Simulation summary

[HSE06 on r2SCAN geometries] amorphous ternary oxide containing gallium and zinc in a mole ratio of 1 to 2, O atom (bonded to 2 Ga and 1 Zn; 3.79 Å from the defect) at interstitial H (charge -1; as a hydroxyl; nearest metals Zn at 2.3 Å, Zn at 2.4 Å, Zn at 2.4 Å, Zn at 2.7 Å and Ga at 2.9 Å) (remark: such values missed their lab check; a learned potential made the glass; it may ionize in a larger cell; metals trap two of the electrons, and in HSE06 such forms are almost never as stable as charge +1; includes a lasting rearrangement of the glass): ¹⁷O quadrupole coupling constant (C_Q) = 4.24 MHz
[DFT-r2SCAN] In-Ga-Zn oxide (amorphous, 3:2:1 metal atomic ratio), O atom (bonded to 3 In and 1 Ga at 1.98 to 2.29 Å), defect-free, melt-quenched sample 3 (remark: such values missed their lab check; a learned potential made the glass): ¹⁷O quadrupole coupling constant (C_Q) = 3.22 MHz, ηQ = 0.75
[DFT-r2SCAN] In-Ga-Zn oxide (amorphous, 1:4:1 metal atomic ratio), O atom (bonded to 3 Ga; 3.14 Å from the defect) at interstitial H (charge +1; as a hydroxyl; nearest metals Ga at 2.3 Å, Ga at 2.4 Å, Zn at 2.5 Å, Zn at 2.6 Å and Ga at 3.1 Å) (remark: such values missed their lab check; a learned potential made the glass): ¹⁷O quadrupole coupling constant (C_Q) = 5.91 MHz, ηQ = 0.56
[HSE06 on r2SCAN geometries] amorphous ternary oxide containing gallium and zinc in a mole ratio of 1 to 1, O atom (bonded to 1 Ga and 3 Zn at 1.88 to 2.12 Å), defect-free, melt-quenched sample 7 (remark: such values missed their lab check; a learned potential made the glass): ¹⁷O quadrupole coupling constant (C_Q) = 1.74 MHz
[DFT-r2SCAN] amorphous In-Zn oxide (In:Zn = 2:1), O atom (bonded to 3 In and 2 Zn at 1.98 to 2.53 Å), defect-free, quenched sample 6 (remark: such values missed their lab check; a learned potential made the glass): ¹⁷O quadrupole coupling constant (C_Q) = -2.09 MHz, ηQ = 0.87
[LAK on r2SCAN geometries] amorphous In-Ga oxide (In:Ga = 1:2), O atom (bonded to 1 In and 2 Ga; 3.66 Å from the defect) at an O vacancy (charge +2; the missing O was bonded to 3 Ga; nearest metals Ga at 1.8 Å, Ga at 2.1 Å, Ga at 2.8 Å, In at 3.1 Å and Ga at 3.5 Å) (remark: such values missed their lab check; a learned potential made the glass): ¹⁷O quadrupole coupling constant (C_Q) = -3.38 MHz
[DFT-r2SCAN] amorphous ternary oxide containing gallium and zinc in a mole ratio of 2 to 1, O atom (neighbours Ga at 1.81 Å (which has 4 O), Ga at 1.91 Å (5 O), Zn at 1.93 Å (4 O); 3.1 Å from the defect) at interstitial H (charge -1; as H on metal; nearest metals Ga at 1.6 Å, Zn at 1.8 Å, Zn at 3.0 Å, Ga at 3.4 Å and Ga at 3.4 Å) (remark: such values missed their lab check; a learned potential made the glass; usually not the lowest form at this charge): ¹⁷O quadrupole coupling constant (C_Q) = 5.56 MHz, ηQ = 0.53
[HSE06 on r2SCAN geometries] amorphous ternary oxide containing indium and gallium in a mole ratio of 1 to 5, O atom (bonded to 2 In and 2 Ga; 3.24 Å from the defect) at interstitial H (charge -1; as H on metal; nearest metals Ga at 1.6 Å, Ga at 2.1 Å, In at 2.9 Å, Ga at 3.0 Å and Ga at 3.0 Å) (remark: such values missed their lab check; a learned potential made the glass; usually not the lowest form at this charge): ¹⁷O quadrupole coupling constant (C_Q) = 1.61 MHz